{"compound": "amorphous Zr2Al2O7", "system": "reaction Al-O + H2 → Al-H + H-O of one molecule with one Al-O bond, at one 1.83 Å bond picked as typical, with the attacked Al bonded to 5 O, and the leaving O to 2 Al and 1 Zr at angles of 105° and 152° to the bond, at the transition state", "method": "r2SCAN+rVV10", "remark": "a learned potential made the glass; other bonds change too", "imaginary frequency (rest of the glass fixed) [cm⁻¹]": 591, "distance of the departing oxygen atom from the attacked aluminum atom [Å]": 2.86, "distance of the molecule's attacking hydrogen atom from the attacked aluminum atom [Å]": 1.76, "distance between the attacking H of the molecule and the transferred H [Å]": 1.04, "distance d(O–H) between the leaving and transferred atoms [Å]": 1.19}
{"compound": "amorphous Ta3N5", "system": "reaction Ta-N + CH3OH → Ta-OCH3 + H-N of one molecule with one Ta-N bond, at one 1.98 Å bond picked for a low transition state, with the attacked Ta bonded to 5 N, and the leaving N to 3 Ta at angles of 95° and 159° to the bond, at the transition state", "method": "r2SCAN+rVV10", "remark": "a learned potential made the glass; other bonds change too; the attacked bond doesn't fully break", "imaginary frequency (rest of the glass fixed) [cm⁻¹]": 759, "distance of the departing nitrogen atom from the attacked tantalum atom [Å]": 2.04, "separation between the Ta under attack and the incoming molecule's O [Å]": 2.69, "distance d(O–H) between the molecule's O and the H being transferred [Å]": 1.25, "distance d(N–H) between the leaving and transferred atoms [Å]": 1.24}
{"compound": "glassy Hf2Si2O5N2", "system": "reaction Hf-O + HBr → Hf-Br + H-O of one molecule with one Hf-O bond, at one 2.02 Å bond picked for a low transition state, with the attacked Hf bonded to 3 O and 2 N, and the leaving O to 1 Si and 1 Hf at an angle of 104° to the bond, at the transition state", "method": "r2SCAN+rVV10", "remark": "a learned potential made the glass; the attacked bond doesn't fully break", "imaginary frequency (rest of the glass fixed) [cm⁻¹]": 347, "distance of the departing oxygen atom from the attacked hafnium atom [Å]": 2.07, "separation between the Hf under attack and the incoming molecule's Br [Å]": 3.04, "distance d(Br–H) between the molecule's Br and the H being transferred [Å]": 1.45, "distance d(O–H) between the leaving and transferred atoms [Å]": 1.84}